Calculated properties

methylated silica glass (SiCOH) with three Si atoms for every two methyl groups (simulation cell Si27C18O45H54), one Xe atom, at one cell's bottleneck, centred 1.86 Å from the nearest atom of the undisturbed glass, closest contact Xe to H 3.00 Å; PBE0-D3(BJ) on r2SCAN+rVV10 geometries (remark: not checked against measurements; the glass is a bond-switching model; one of the path's saddles is unconfirmed, so the barrier may be too low; a lower path may be missing); barrier to permeation (highest point of the easiest path through the glass, relative to the free gas): 0.46 eV; barrier to diffusion (highest point of the easiest path through the glass, relative to the lowest site): 0.68 eV
x = 1.75 composition of a-SiOₓ modeled by Si40O70, one H2O molecule, at one cell's bottleneck, in a ring of 7 Si and 5 O atoms, centred 1.97 Å from the nearest atom of the undisturbed glass, closest contact H to O 2.16 Å; PBE0-D3(BJ) on r2SCAN+rVV10 geometries (remark: not checked against measurements; the glass is a bond-switching model); barrier to permeation (highest point of the easiest path through the glass, relative to the free gas): 0.67 eV; barrier to diffusion (highest point of the easiest path through the glass, relative to the lowest site): 1.25 eV
fluorosilicate glass (SiOF) with 7 atomic percent fluorine (model composition Si36F8O68), one Ne atom, at one cell's bottleneck, in a ring of 11 Si and 11 O atoms, centred 2.17 Å from the nearest atom of the undisturbed glass, closest contact Ne to O 2.53 Å; r2SCAN on r2SCAN+rVV10 geometries (remark: not checked against measurements; the glass is a bond-switching model); barrier to permeation (highest point of the easiest path through the glass, relative to the free gas): 0.26 eV; barrier to diffusion (highest point of the easiest path through the glass, relative to the lowest site): 0.33 eV
InGaZnO4 glass, one He atom; rev-vdW-DF2 on r2SCAN+rVV10 geometries (remark: not checked against measurements; a learned potential made the glass; in some cells the energy may include a settling of the glass); barrier to permeation (highest point of the easiest path through the glass, relative to the free gas, median over 5 cells): 1.75 eV; barrier to diffusion (highest point of the easiest path through the glass, relative to the lowest site, median over 5 cells): 1.58 eV
PSG with a 1:8 P:Si atomic ratio (modeled as Si32P4O74), one N2 molecule, at one cell's bottleneck, in a ring of 6 Si, 1 P and 7 O atoms, centred 1.99 Å from the nearest atom of the undisturbed glass, closest contact N to O 2.55 Å; r2SCAN on r2SCAN+rVV10 geometries (remark: not checked against measurements; the glass is a bond-switching model); barrier to permeation (highest point of the easiest path through the glass, relative to the free gas): 1.44 eV; barrier to diffusion (highest point of the easiest path through the glass, relative to the lowest site): 1.48 eV
Si4O5N2 glass, one Ne atom, at one cell's bottleneck, in a ring of 6 Si, 1 N and 5 O atoms, centred 2.07 Å from the nearest atom of the undisturbed glass, closest contact Ne to O 2.35 Å; PBE0-D3(BJ) on r2SCAN+rVV10 geometries (remark: not checked against measurements; a learned potential made the glass); barrier to permeation (highest point of the easiest path through the glass, relative to the free gas): 0.82 eV; barrier to diffusion (highest point of the easiest path through the glass, relative to the lowest site): 0.91 eV
amorphous SiO2 of ordinary density, built by bond switching, one NH3 molecule, at one cell's bottleneck, in a ring of 7 Si and 7 O atoms, centred 2.23 Å from the nearest atom of the undisturbed glass, closest contact H to O 1.87 Å; PBE0-D3(BJ) on r2SCAN+rVV10 geometries (remark: not checked against measurements; the glass is a bond-switching model; a lower path may be missing); barrier to permeation (highest point of the easiest path through the glass, relative to the free gas): 0.42 eV; barrier to diffusion (highest point of the easiest path through the glass, relative to the lowest site): 1.02 eV
BPSG with an atomic ratio B:P:Si = 3:2:14 (modeled as Si28B6P4O75), one HCl molecule, at one cell's bottleneck, in a ring of 5 Si, 1 B, 1 P and 7 O atoms, centred 2.17 Å from the nearest atom of the undisturbed glass, closest contact H to O 1.82 Å; r2SCAN+rVV10 (remark: not checked against measurements; the glass is a bond-switching model; for the intact gas, which may also react with the glass); barrier to permeation (highest point of the easiest path through the glass, relative to the free gas): 0.94 eV; barrier to diffusion (highest point of the easiest path through the glass, relative to the lowest site): 1.47 eV; zero-point correction to the barrier to permeation: 0.08 eV
hydrogenated amorphous silicon carbonitride (SiCN:H) with 39% H (modelled as Si36N22C28H54), one Ne atom, at one cell's bottleneck, centred 2 Å from the nearest atom of the undisturbed glass, closest contact Ne to H 2.13 Å; PBE0-D3(BJ) on r2SCAN+rVV10 geometries (remark: not checked against measurements; the glass is a bond-switching model); barrier to permeation (highest point of the easiest path through the glass, relative to the free gas): 0.15 eV; barrier to diffusion (highest point of the easiest path through the glass, relative to the lowest site): 0.22 eV
hydrogenated amorphous silicon carbide (a-SiC:H, 42 at.% H, Si40C44H60 cell), one NH3 molecule, at one cell's bottleneck, centred 1.63 Å from the nearest atom of the undisturbed glass, closest contact H to H 1.65 Å; rev-vdW-DF2 on r2SCAN+rVV10 geometries (remark: not checked against measurements; the glass is a bond-switching model; a lower path may be missing); barrier to permeation (highest point of the easiest path through the glass, relative to the free gas): 0.96 eV; barrier to diffusion (highest point of the easiest path through the glass, relative to the lowest site): 1.28 eV
low-k organosilicate glass (SiCOH) with a 1:3 CH3:Si ratio (Si30C10O55H30 supercell), one Cl2 molecule, at one cell's bottleneck, in a ring of 13 Si and 13 O atoms, centred 1.66 Å from the nearest atom of the undisturbed glass, closest contact Cl to H 2.61 Å; r2SCAN+rVV10 (remark: not checked against measurements; the glass is a bond-switching model; a lower path may be missing); barrier to permeation (highest point of the easiest path through the glass, relative to the free gas): 0.65 eV; barrier to diffusion (highest point of the easiest path through the glass, relative to the lowest site): 1.20 eV; zero-point correction to the barrier to permeation: 0.03 eV
amorphous SiBCN containing 8 atomic percent hydrogen (modeled as Si28B24N54C8H10), one N2 molecule, at one cell's bottleneck, in a ring of 3 Si, 2 B, 1 C and 4 N atoms, centred 1.17 Å from the nearest atom of the undisturbed glass, closest contact N to N 2.26 Å; r2SCAN+rVV10 (remark: not checked against measurements; the glass is a bond-switching model; for the intact gas, which may also react with the glass; counted from a lower form of the glass); barrier to permeation (highest point of the easiest path through the glass, relative to the free gas): 4.11 eV; barrier to diffusion (highest point of the easiest path through the glass, relative to the lowest site): 4.32 eV; zero-point correction to the barrier to permeation: 0.08 eV
hydrogen-free silicon oxycarbide glass with 9 atomic percent carbon (simulated as Si42C10O64), one Kr atom; rev-vdW-DF2 on r2SCAN+rVV10 geometries (remark: not checked against measurements; the glass is a bond-switching model); barrier to permeation (highest point of the easiest path through the glass, relative to the free gas, median over 5 cells): 1.50 eV; barrier to diffusion (highest point of the easiest path through the glass, relative to the lowest site, median over 5 cells): 1.84 eV
a-C:H with a hydrogen content of 36 at.% (simulation cell C96H54), one H2 molecule, at one cell's bottleneck, in a ring of 21 C atoms, centred 1.46 Å from the nearest atom of the undisturbed glass, closest contact H to H 1.82 Å; rev-vdW-DF2 on r2SCAN+rVV10 geometries (remark: the same calculation in r2SCAN+rVV10 missed its lab check on average over such films; the glass is a bond-switching model); barrier to permeation (highest point of the easiest path through the glass, relative to the free gas): 0.66 eV; barrier to diffusion (highest point of the easiest path through the glass, relative to the lowest site): 0.85 eV
Si32C16O48H32 supercell representing OSG (SiCOH) with one CH2 bridge per three oxygen bridges, one triplet O2 molecule, at one cell's bottleneck, centred 1.78 Å from the nearest atom of the undisturbed glass, closest contact O to H 2.22 Å; r2SCAN on r2SCAN+rVV10 geometries (remark: not checked against measurements; the glass is a bond-switching model; the search can miss sites where the gas takes an electron or reacts); barrier to permeation (highest point of the easiest path through the glass, relative to the free gas): 0.23 eV; barrier to diffusion (highest point of the easiest path through the glass, relative to the lowest site): 0.32 eV
amorphous SiO2 with one OH group per six Si atoms (Si36O75H6 model), one H2 molecule, at one cell's bottleneck, in a ring of 11 Si and 11 O atoms, centred 2.32 Å from the nearest atom of the undisturbed glass, closest contact H to O 2.25 Å; r2SCAN+rVV10 (remark: not checked against measurements; the glass is a bond-switching model); barrier to permeation (highest point of the easiest path through the glass, relative to the free gas): 0.23 eV; barrier to diffusion (highest point of the easiest path through the glass, relative to the lowest site): 0.36 eV; zero-point correction to the barrier to permeation: 0.09 eV
amorphous TiO2, one Ne atom, at one cell's bottleneck, in a ring of 5 Ti and 5 O atoms, centred 1.79 Å from the nearest atom of the undisturbed glass, closest contact Ne to O 2.18 Å; r2SCAN+rVV10 (remark: not checked against measurements; a learned potential made the glass); barrier to permeation (highest point of the easiest path through the glass, relative to the free gas): 1.93 eV; barrier to diffusion (highest point of the easiest path through the glass, relative to the lowest site): 1.71 eV; zero-point correction to the barrier to permeation: 0.04 eV
B-doped silica glass with B/Si = 4/15 (simulated as Si30B8O72), one H2 molecule, at one cell's bottleneck, in a ring of 8 Si, 2 B and 10 O atoms, centred 2.05 Å from the nearest atom of the undisturbed glass, closest contact H to O 2.27 Å; rev-vdW-DF2 on r2SCAN+rVV10 geometries (remark: not checked against measurements; the glass is a bond-switching model); barrier to permeation (highest point of the easiest path through the glass, relative to the free gas): 0.49 eV; barrier to diffusion (highest point of the easiest path through the glass, relative to the lowest site): 0.65 eV
MgSiO3 glass, one H2 molecule; r2SCAN on r2SCAN+rVV10 geometries (remark: not checked against measurements; a learned potential made the glass; in some cells counted from a lower form of the glass, or a lower path may be missing); barrier to permeation (highest point of the easiest path through the glass, relative to the free gas, median over 5 cells): 1.41 eV; barrier to diffusion (highest point of the easiest path through the glass, relative to the lowest site, median over 5 cells): 1.27 eV
hydrogenated a-SiCN containing 21 atom % H (Si46N32C26H28 supercell), one NH3 molecule; PBE0-D3(BJ) on r2SCAN+rVV10 geometries (remark: not checked against measurements; the glass is a bond-switching model; for the intact gas, which may also react with the glass; in some cells one of the path's saddles is unconfirmed, so the barrier may be too low, or a lower path may be missing, or counted from a lower form of the glass); barrier to permeation (highest point of the easiest path through the glass, relative to the free gas, median over 5 cells): 1.71 eV; barrier to diffusion (highest point of the easiest path through the glass, relative to the lowest site, median over 5 cells): 2.28 eV
sp²-bonded amorphous BN, one Xe atom, at one cell's bottleneck, in a ring of 8 B and 8 N atoms, centred 2.3 Å from the nearest atom of the undisturbed glass, closest contact Xe to B 2.69 Å; r2SCAN on r2SCAN+rVV10 geometries (remark: not checked against measurements; the glass is a bond-switching model); barrier to permeation (highest point of the easiest path through the glass, relative to the free gas): 4.83 eV; barrier to diffusion (highest point of the easiest path through the glass, relative to the lowest site): 3.54 eV
amorphous HfSiO4, one He atom, at one cell's bottleneck, in a ring of 2 Hf, 4 Si and 6 O atoms, centred 1.93 Å from the nearest atom of the undisturbed glass, closest contact He to O 2.18 Å; r2SCAN on r2SCAN+rVV10 geometries (remark: not checked against measurements; a learned potential made the glass); barrier to permeation (highest point of the easiest path through the glass, relative to the free gas): 0.55 eV; barrier to diffusion (highest point of the easiest path through the glass, relative to the lowest site): 0.53 eV
hydrogenated silicon nitride glass (SiN:H, H atomic fraction 20%) represented by Si44N62H26, one CH4 molecule, at one cell's bottleneck, in a ring of 6 Si and 6 N atoms, centred 1.58 Å from the nearest atom of the undisturbed glass, closest contact H to H 1.75 Å; PBE0-D3(BJ) on r2SCAN+rVV10 geometries (remark: not checked against measurements; the glass is a bond-switching model); barrier to permeation (highest point of the easiest path through the glass, relative to the free gas): 4.07 eV; barrier to diffusion (highest point of the easiest path through the glass, relative to the lowest site): 3.71 eV
amorphous Si3N4, one Kr atom, at one cell's bottleneck, in a ring of 7 Si and 7 N atoms, centred 1.59 Å from the nearest atom of the undisturbed glass, closest contact Kr to N 2.48 Å; PBE0-D3(BJ) on r2SCAN+rVV10 geometries (remark: not checked against measurements; a learned potential made the glass; bonds of the glass change); barrier to permeation (highest point of the easiest path through the glass, relative to the free gas): 9.25 eV; barrier to diffusion (highest point of the easiest path through the glass, relative to the lowest site): 7.64 eV
amorphous AlN, one Kr atom, at one cell's bottleneck, in a ring of 5 Al and 5 N atoms, centred 1.48 Å from the nearest atom of the undisturbed glass, closest contact Kr to Al 2.50 Å; PBE0-D3(BJ) on r2SCAN+rVV10 geometries (remark: not checked against measurements; a learned potential made the glass; bonds of the glass change; a lower path may be missing); barrier to permeation (highest point of the easiest path through the glass, relative to the free gas): 8.04 eV; barrier to diffusion (highest point of the easiest path through the glass, relative to the lowest site): 5.89 eV
amorphous SiOCN containing 11 atomic percent hydrogen (modeled as Si40O40N18C10H14), one HF molecule, at one cell's bottleneck, centred 2.16 Å from the nearest atom of the undisturbed glass, closest contact H to N 2.16 Å; rev-vdW-DF2 on r2SCAN+rVV10 geometries (remark: not checked against measurements; the glass is a bond-switching model; for the intact gas, which may also react with the glass; the gas only turns or shifts at the saddle); barrier to permeation (highest point of the easiest path through the glass, relative to the free gas): 0.12 eV; barrier to diffusion (highest point of the easiest path through the glass, relative to the lowest site): 0.84 eV
amorphous Ga2O3, one H2 molecule, at one cell's bottleneck, in a ring of 5 Ga and 5 O atoms, centred 1.83 Å from the nearest atom of the undisturbed glass, closest contact H to O 1.72 Å; PBE0-D3(BJ) on r2SCAN+rVV10 geometries (remark: not checked against measurements; a learned potential made the glass; bonds of the glass change; for the intact gas, which may also react with the glass); barrier to permeation (highest point of the easiest path through the glass, relative to the free gas): 1.60 eV; barrier to diffusion (highest point of the easiest path through the glass, relative to the lowest site): 1.33 eV
amorphous H12Si108 (a-Si:H, 10 at.% H), one CH4 molecule; rev-vdW-DF2 on r2SCAN+rVV10 geometries (remark: not checked against measurements; a learned potential made the glass; in some cells a lower path may be missing, or what the saddle joins is unconfirmed, or the barrier is only a lower bound for its path, or one of the path's saddles is unconfirmed, so the barrier may be too low); barrier to permeation (highest point of the easiest path through the glass, relative to the free gas, median over 5 cells): 4.56 eV; barrier to diffusion (highest point of the easiest path through the glass, relative to the lowest site, median over 5 cells): 4.88 eV